First-principles data

Zn3Al4Ga [R-3m] | HISS (remark: doubtful: the cell and its end members may not have kept one structure) | energy of mixing from Zn3Ga5 and Zn3Al5 in the R-3m structure -1.811 meV/atom